Simulation summary

formula & space group & system & functional & remark & result \\
\hline
amorphous InGaZnO4 (cooled at 270 K/ps) & - & Ga atom (neighbours O at 1.82, 1.83 and 1.86 Å; nearest metal Zn at 3.18 Å; 1.84 Å from the defect) at an O vacancy (charge +1; the missing O was bonded to 2 Ga and 1 Zn; nearest metals Ga at 1.8 Å, Ga at 2.0 Å, Zn at 2.5 Å, Zn at 3.1 Å and In at 3.3 Å) & HSE06 on r2SCAN geometries & a learned potential made the glass; this form is never the stable one in HSE06 & s contribution to the local spin moment in the PAW sphere 0.044 electrons; on-site p spin magnetisation within the PAW radius 0.064 electrons; d component of the site-projected spin magnetisation (PAW sphere) 0.009 electrons \\
RuCp2 adsorbed on bare monoclinic WO3(001) & - & coverage 0.92 per nm², intact & r2SCAN+rVV10 & the gap nearly closes, so it's sensitive to the cell and method & Bader charge on the adsorbate (net, positive for electron loss) 0.29 e; VL shift upon adsorption -1.30 eV; absolute Hirshfeld spin moment of the adsorbate 0.23 μ_B \\
C atom in an interstitial site of the asymmetric 70° (10 6̄ 4̄ 1)/(8 6̄ 2̄ 9̄) GB in hcp Ru & - & site ranked 89 of 94 from the most stable by a learned potential, 0.99 solute atoms per nm² & PBEsol & not checked against measurements & ΔE_seg (reference: solute at its most stable site in bulk Ru, negative = favourable) 0.59 eV \\
gas-phase dissociation SnMe(NH2)⁻ → SnMe⁻ + NH2 & - & - & ωB97M-V//ωB97X-D3(BJ) & not checked against measurements & ΔE_diss(0 K) 2.73 eV \\
BaCu₄As₂ & R3̄m, no. 166 & r2SCAN structure & r²SCAN & - & mean Fermi velocity vF 5.66 ×10⁵ m/s \\
adsorbed HF on Al-terminated Al₃Ti(110) & - & - & optB88-vdW//rev-vdW-DF2 & the same calculation in rev-vdW-DF2 missed its lab check & Ead (negative = bound) -0.27 eV \\
electron-induced loss of a singly charged fluorine cation from gas-phase RuO₂F leaving neutral RuO₂ and 2 free electrons & - & - & B2GP-PLYP-D3(BJ)//ωB97X-D3(BJ) & not checked against measurements & thermochemical threshold Eth(0 K) 21.53 eV \\
free pair of neutral boron and molybdenum atoms & - & lowest electronic state found, head-on collision, by centre-of-mass energy & scalar-relativistic r2SCAN & not checked against measurements & apsis of the collision at 1000 eV 0.3789 angstrom; apsis of the collision at 3000 eV 0.2359 angstrom \\
moly disilicide (MoSi₂) & I4/mmm, no. 139 & cleavage fracture on (100) planes, C11b structure, with a stepped cut in a cell of 3.20 × 15.63 Å & r²SCAN & not checked against measurements & relaxed work of separation W_sep for the lowest-energy structure found with r2SCAN (both surfaces combined) 5.34 J/m² \\
copper (Cu) & Fm3̄m, no. 225 & freestanding (111) thin film (t = 1.24 nm), 6 atomic layers & PBEsol on rescaled r2SCAN geometries & this method missed its lab check on elements' work functions & electron work function 4.93 eV \\
[Ge(HO₂)(OH)₄]⁻ + H₂O₂ = [Ge(HO₂)₂(OH)₃]⁻ + H₂O (aqueous) & - & ligand, in any protonation state: peroxide & ωB97M-V/SMD//B3LYP-D4 with no outer waters & not checked against measurements, and ωB97M-V/SMD's mean absolute error on binding constants is 8.1 log units & base-10 logarithm of the equilibrium constant at 25 °C 0.1; standard molar Gibbs energy of reaction at 25 °C -0.4 kJ/mol \\
Sr5Sn3 & I4/mcm & r2SCAN structure & r²SCAN & the structure isn't fully relaxed; its Fermi surface is small, so slight doping could change this greatly & Sharvin conductance per unit area through the (001) plane 0.0148 ×10¹⁵ S/m²; Sharvin conductance per unit area through the (100) plane 0.0227 ×10¹⁵ S/m²; Sharvin conductance per unit area through the (110) plane 0.0230 ×10¹⁵ S/m²; Sharvin conductance per unit area through the (101) plane 0.0219 ×10¹⁵ S/m²; Sharvin conductance per unit area through the (111) plane 0.0224 ×10¹⁵ S/m² \\
antipolar orthorhombic (Pbca) Hf0.5Zr0.5O2 with Ti on 6.25% of the cation sites & - & clamped to the polar phase's (001) plane at -3% biaxial strain, in its own lowest orientation, one quasi-random Hf15Zr15Ti2O64 cell & r²SCAN & not checked against measurements & film energy relative to the polar orthorhombic phase (Pca2_1) film -76.5 meV per formula unit \\
Si₃Ge (space group P-4m2) in which B replaces 0.694% of the Si atoms (2.5×10²⁰ cm⁻³) & - & ordered alloy, periodic array of neutral dopants, site beside 4 Si, at the undoped r2SCAN lattice, site symmetry -42m, no spin-orbit coupling & TASK on r2SCAN geometries & the same calculation in HSE06 missed its lab check; another form is close in energy, and other methods may prefer it & theoretical change in the gap between the host-like VBM and CBM on doping -0.025 eV \\
the reaction 9/2 [Cu(Me-amd)]2(g) + 13 Al(CH3)3(g) → Cu9Al4(s) + 9 Al(Me-amd)(CH3)2(g) + 21 CH3(g) & - & Me-amd: N,N'-dimethylacetamidinate & RPBE//rev-vdW-DF2 & this method missed its lab check, putting depositions too far uphill & reaction energy (electronic) 16.34 eV; ΔrG at 200 °C, pi = 1 bar for every gas 6.19 eV; ΔrG at 300 °C, pi = 1 bar for every gas 4.41 eV; ΔrG at 400 °C, pi = 1 bar for every gas 2.64 eV \\
[Cu(NH₃)₃(H₂O)]⁺ dissolved in water & - & tetrahedral, singlet & ωB97M-V/SMD//B3LYP-D4 with 12 explicit outer waters & - & total outer-water charge (IAO) 0.09 e \\
zinc blende GeSi & F4̄3m, no. 216 & P substituting for Ge, in the growth that favours it most, with chemical potentials relative to the elements of -0.36 eV for P and 0 eV for Ge & r2SCAN with HSE06 band edges & not converged with the cell's size; not checked against measurements & defect formation energy ΔHD,q (q = 0, EF = EV) 1.06 eV \\
O_i defect in amorphous Ga-Zn oxide, cation ratio Ga:Zn = 5:1 & - & at a site where it rests at charge 0 as a peroxide ion, with O bonded to Ga at 1.87 Å, and O bonded to Ga at 1.87 Å, Ga at 2.11 Å, Fermi level at the conduction band minimum, against ½O2 & HSE06 & a learned potential made the glass; not checked against measurements, and a related check on crystals missed; a single hole may be bound too weakly; one site in one model; includes a lasting rearrangement of the glass & formation energy of the defect in the -1 charge state -0.16 eV \\
methylated silica glass (SiCOH) with three Si atoms for every two methyl groups (simulation cell Si₂₇C₁₈O₄₅H₅₄) & - & reaction Si-CH3 + HCl → Si-Cl + CH4 of one molecule with one Si-CH3 bond, at one 1.84 Å bond picked as typical, with the attacked Si bonded to 3 O and 1 C, and the leaving C to 3 H and 1 Si at angles of 111°, 111° and 111° to the bond & rev-vdW-DF2 on r2SCAN+rVV10 geometries & not checked against measurements; the glass is a bond-switching model & encounter complex energy relative to the infinitely separated molecule and glass -0.17 eV \\
clean SrO-terminated (001) surface of tetragonal SrTiO₃ & - & etch step *Sr + *OH + HCl(g) → *Sr-Cl + H2O(g) (HCl turning OH into H2O, with its Cl going to Sr; once the site has reacted with 1 HCl), 1.21 nm² cell & ωB97M-V//r2SCAN+rVV10 & not checked against measurements; a barrierless path may exist; a higher saddle may lie on the way; the saddle covers only a later part of the step; the saddle covers only part of the step & activation energy of the reverse reaction, measured from the adsorbed products 1.60 eV \\
a-In-Ga-O (cation ratio In:Ga = 1:1) & - & O atom (bonded to 1 In and 2 Ga; to 3 Ga without the defect; 2.11 Å from the defect) at an O vacancy holding one H (charge +1; as H on metal; the missing O was bonded to 2 In and 1 Ga; nearest metals In at 1.8 Å, In at 2.0 Å, Ga at 2.8 Å, In at 3.6 Å and Ga at 3.7 Å) & r²SCAN & such values missed their lab check; a learned potential made the glass; includes a lasting rearrangement of the glass & ¹⁷O quadrupolar coupling constant C_Q 5.50 MHz; ηQ 0.30 \\
the reaction Si3H8* → SiH3SiH2* + SiH3* on Si-terminated TaSi2(10-12) & - & - & optB88-vdW//rev-vdW-DF2 & the same calculation in rev-vdW-DF2 missed its lab check; the barrier may be too low, as DFT didn't follow the whole path; it probably has a faster way to split; an earlier saddle may be higher & forward activation barrier from the adsorbed reactant 0.14 eV; Ea,app (from the gas-phase reactant) -0.87 eV \\
free-standing (101) slab of polar orthorhombic (Pca21) ZrO₂ with 8 cation layers & - & polar axis c, with 2 × (F⁻ added on the positive face and O replaced by F on the negative face) per 37 Å² cell & r2SCAN+rVV10 & not checked against measurements & mid-film polar off-centering as a proportion of bulk, measured along the bulk off-centering direction 199 %; abs. IP polar displacement, cations vs. anions, film center 0.394 angstrom; polar displacement of cations relative to anions at the film center, toward the positive surface 0.421 angstrom \\
free pair of neutral iron and nickel atoms & - & lowest electronic state found & scalar-relativistic r2SCAN & - & energy of the highest occupied orbital at an internuclear distance of 0.6 Å -4.76 eV; energy of the highest occupied orbital at an internuclear distance of 0.7 Å -4.37 eV; energy of the highest occupied orbital at an internuclear distance of 0.8 Å -4.45 eV; energy of the highest occupied orbital at an internuclear distance of 0.9 Å -4.43 eV; energy of the highest occupied orbital at an internuclear distance of 1 Å -4.19 eV; energy of the highest occupied orbital at an internuclear distance of 1.1 Å -3.73 eV \\